DFT results

With HSE06 hybrid DFT, we obtain for interstitial H next to interstitial H in monoclinic ZrO2 [P21/c] (charge +1, spin 1/2, about C1 symmetry, nucleus: H with 1 O at 0.98 Å and 1 Zr at 2.39 Å, part of the defect, 2.39 Å from the atom with the most spin) (remark: this charge is never the stable one) a ¹H principal hyperfine coupling constant (smallest in magnitude) of 3.85 MHz, a ¹H hyperfine parameter A2 (principal values ordered by magnitude) of 4.75 MHz and a largest-magnitude principal value of the ¹H hyperfine tensor of 11.3 MHz.

Calculations on the removal of one surface atom as Cu(g) on F-covered Cu(110) at a coverage of 1.4 F atoms/nm², starting from the clean surface (0.72 nm² supercell) with rev-vdW-DF2//r2SCAN+rVV10 (remark: not checked against measurements; an upper bound) yield a ΔE_rem (minimum over sites found, any ligands supplied by the surface) of 4.03 eV.

With detailed balance with unit sticking on r2SCAN+rVV10//rev-vdW-DF2, we obtain for adsorbed Si3H8 on the Si-terminated (011) facet of IrSi (axes chosen so that b < a < c) (remark: the same calculation in rev-vdW-DF2 missed its lab check on binding energies; some starts fell apart, so it may be short-lived) a log10 of the rate constant for desorption in s⁻¹ at 200 °C of 9.7, a log10 of the rate constant for desorption in s⁻¹ at 300 °C of 10.9 and a log10 of the rate constant for desorption in s⁻¹ at 400 °C of 11.7.

With RPBE on rescaled rev-vdW-DF2 geometries, we obtain for Ag in place of one Pd atom in the top plane of the Pd(111) surface (remark: the same calculation in rev-vdW-DF2 missed its lab check on pure metals) an Ag-for-Pd substitution energy vs. solid silver and palladium of -0.31 eV and a seg. energy (ref. like site at depth 4.5 Å, negative favors this site) of -0.29 eV.

Calculations on the phosphorus–gallium neutral-atom pair in isolation (lowest electronic state found, relative to the separated-atom limit) with scalar-relativistic ωB97M-V (remark: not checked against measurements) yield a pair potential V(r) at r = 1.1 Å of 42.99 eV, a pair potential V(r) at r = 1.2 Å of 27.86 eV, a pair potential V(r) at r = 1.3 Å of 17.67 eV, a pair potential V(r) at r = 1.4 Å of 10.73 eV, a pair potential V(r) at r = 1.5 Å of 6.066 eV and a pair potential V(r) at r = 1.6 Å of 2.998 eV.

With TASK on r2SCAN geometries, we obtain for InP (F-43m) with Si on 3.12% of the In sites (6.1×10²⁰ cm⁻³) (periodic array of neutral dopants, at the undoped r2SCAN+rVV10 lattice, no spin-orbit coupling) (remark: the same calculation in HSE06 missed its lab check) a BM shift (undoped host, RBA, same electron density n) of 0.810 eV, a m*e,opt of the undoped host in the RBA at matched carrier density of 0.282 m0 and an unscreened free-carrier plasma energy from rigid filling of the undoped host's conduction bands to the same electron concentration of 1.73 eV.

Calculations on the β-Si3N4(0001) surface bearing 6.0 NH2 and 6.0 NH per nm², with adsorbed SiH3Cl (molecularly adsorbed at 0.67 per nm²) with r2SCAN+rVV10 (remark: not checked against measurements) yield an adsorption energy, defined as E(adsorbate/surface) − E(surface) − E(free adsorbate) of -0.47 eV.

Calculations on the gas-phase reaction Rh(MeCp)(chd) → Rh(cyclo[CH2CHCHCHCHCH]) + cyclo[C(CH3)CHCH2CHCH] (chd: 1,3-cyclohexadiene) with ωB97M-V//PBE0-D3(BJ) (remark: not checked against measurements; a ground state's spin is unsure) yield a reaction enthalpy at 298 K of 343.4 kJ mol⁻¹.

With PBE0-D3(BJ)/SMD//B3LYP-D4 with no outer waters, we obtain for the aqueous half-reaction [RuF(OH)3(H2O)2] + H⁺ + e⁻ ⇌ [RuF(OH)2(H2O)3] (remark: the same calculation in ωB97M-V/SMD missed its lab check; the method's mean absolute error on like measurements is 0.38 V) an E° vs SHE of 0.42 V.

With r2SCAN + transition-state theory with r2SCAN vibrations, we obtain for Al3Ti [I4/mmm] (TiAl3-type (D0_22), 0.2 at.% Al-rich) (remark: this method missed its lab check on diffusion in compounds; a lower path may exist) an activation energy for net-transport (non-tracer) diffusion of whole formula units along the c axis at 300 °C of 4.82 eV, a log10 Dc of whole formula units (Dc in cm²/s, net transport along c, not tracer) at 100 °C of -65.8, a log10 Dc of whole formula units (Dc in cm²/s, net transport along c, not tracer) at 300 °C of -43.2, a log10 Dc of whole formula units (Dc in cm²/s, net transport along c, not tracer) at 400 °C of -36.9, a pre-exponential term of the formula-unit diffusion coefficient for net transport in the c direction (not a tracer diffusivity) of 0.1 cm²/s and a ΔV* of the net-transport diffusivity of whole formula units (not tracer), along c of 1.21 atomic volumes.

Calculations on the gas-phase dissociative electron attachment e⁻ + SO2Br → SO2⁻ + Br with r2SCAN-D4//ωB97X-D3(BJ) (remark: not checked against measurements) yield a 0 K thermochemical limit for the reaction of -0.82 eV.

Calculations on the reaction SiCH3(a) → CH3(a) + Si(a) on Mo3Si(110) (Si termination) with optB88-vdW//rev-vdW-DF2 (remark: not checked against measurements) yield a reaction energy with each species adsorbed separately of 0.17 eV.

Calculations on the reaction SiClOC(CH3)(CHC(CH3)(O))* → acac* + SiCl* on Sc/Si-terminated ScSi(010) (axes c < a < b) (acac: acetylacetonate) with harmonic transition-state theory on RPBE//rev-vdW-DF2 (remark: the program warned about an electronic state; a bond is so stretched that an adsorbate may be little more than its pieces; the path may rise further; only an estimate, as no saddle converged; further bonds break past the saddle) yield a lg(k_rev/s⁻¹) at 300 °C, site-normalised, unit coverages of 4.3.

Calculations on ScCl3 + CH3 → ScCl2 + CH3Cl (abstraction, gas phase) with PBE0-D3(BJ)//ωB97X-D3(BJ) (remark: the same calculation in ωB97M-V missed its lab check on activation energies; the saddle lies below the separated products) yield a 298 K activation enthalpy for the doublet channel measured from the separated-reactant asymptote of 74.0 kJ mol⁻¹.

With r2SCAN meta-GGA, we obtain for an O atom (bonded to 2 Ga and 1 Zn; 2.80 Å from the defect) at an O vacancy (charge 0; the missing O was bonded to 1 In, 1 Ga and 2 Zn; nearest metals Zn at 1.8 Å, Ga at 1.9 Å, In at 2.0 Å, Zn at 2.5 Å and Zn at 3.7 Å) in amorphous InGaZnO4 (cooled at 270 K/ps) (remark: such values missed their lab check; a learned potential made the glass) an electric quadrupole coupling constant C_Q of the O-17 nucleus of 5.24 MHz and a quadrupole asymmetry parameter η of 0.20.

With harmonic transition-state theory on rev-vdW-DF2, we obtain for Cl atom transfer from adsorbed CH3Cl to the Si-terminated (112) surface of tetragonal MoSi2, leaving CH3* (remark: this method missed its lab check on barriers) a log10(kf/s⁻¹) at 200 °C of 5.6, a log10(kf/s⁻¹) at 300 °C of 6.7, a log10(kf/s⁻¹) at 400 °C of 7.5, a lg(k_rev/s⁻¹) at 300 °C, site-normalised, unit coverages of -13.1 and a log₁₀ of the surface reaction probability per collision from the gas phase at 300 °C of -4.8.